DFT results

Au₂CuVTe₄ [No. 111]
functional: HISS
bulk modulus: 29 GPa

VTa₂NbC₄ [No. 47]
functional: PBEsol
bulk modulus: 329 GPa

KSbS2 [P-3m1]
functional: BEEF-vdW
bulk modulus: 38 GPa

Li2MgCl2Br2 [Cmmm]
functional: PBEsol
bulk modulus: 25 GPa

NbWSiC₃ [No. 156]
functional: HSE06
bulk modulus: 235 GPa

CdHg₃S₂Te₂ [No. 160]
functional: LDA
bulk modulus: 52 GPa

SrAg₂GaGe [No. 44]
functional: PBEsol
bulk modulus: 67 GPa

TaVIr₂O₈ [No. 71]
functional: PBEsol
bulk modulus: 270 GPa

NaPt2Se3 [R-3m]
functional: PET-OMAD-S (machine-learned potential)
bulk modulus: 34 GPa

Ca₂Cu₂In [No. 71]
functional: r2SCAN
bulk modulus: 52 GPa

Sc₂MnAuC [No. 123]
functional: PBEsol
remark: not the ground state
bulk modulus: 63 GPa

BeHgS₂ [No. 160]
functional: PET-OMAD-S (machine-learned potential)
bulk modulus: 69 GPa

K₂Sn₂Se₅S [No. 1]
functional: PBEsol
bulk modulus: 17 GPa

Cd2HgZnTe4 [P3m1]
functional: PBEsol
bulk modulus: 43 GPa

In₂GaBAs₄ [No. 25]
functional: PBEsol
bulk modulus: 69 GPa

Hg₄SSeTe₂ [No. 121]
functional: PET-OMat-S+D3(BJ) (machine-learned potential)
bulk modulus: 44 GPa

Pd₂AuCu [No. 123]
functional: PBEsol
bulk modulus: 187 GPa

Fe₂BC [No. 38]
functional: PBEsol
bulk modulus: 314 GPa

Ti₂RuNiAl₂ [No. 187]
functional: SevenNet-l3i5 (machine-learned potential)
bulk modulus: 160 GPa

In₃AlSbAs₃ [No. 8]
functional: PET-OMat-S (machine-learned potential)
bulk modulus: 48 GPa

CsBiS₂ [No. 160]
functional: PET-OMat-S+D3(BJ) (machine-learned potential)
bulk modulus: 39 GPa

Cd2HgZnS4 [P3m1]
functional: Stillinger-Weber (force field)
bulk modulus: 74 GPa

K2Ag2ZrSe4 [C2/m]
functional: MACE-MPA-0+D3(BJ) (machine-learned potential)
bulk modulus: 37 GPa

Ca₂MgNBi [No. 123]
functional: PET-OMAD-S (machine-learned potential)
bulk modulus: 63 GPa

CaSr2As2 [P-3m1]
functional: PET-MAD-S 1.6 (machine-learned potential)
bulk modulus: 36 GPa

YNbO4 [Cmc21]
functional: HSE06
bulk modulus: 112 GPa

TaTe2H [R3m]
functional: optB88-vdW
bulk modulus: 48 GPa

TiMo₂AlN₄ [No. 156]
functional: PBEsol
bulk modulus: 239 GPa

Al₄BP₅ [No. 160]
functional: PET-OMAD-S (machine-learned potential)
bulk modulus: 90 GPa

ScPtCo₄ [No. 216]
functional: SevenNet-l3i5 (machine-learned potential)
bulk modulus: 169 GPa

Zn₂PBr [No. 122]
functional: PBEsol
bulk modulus: 48 GPa

Zr₂Ir₃Cd₂ [No. 166]
functional: PBEsol
bulk modulus: 154 GPa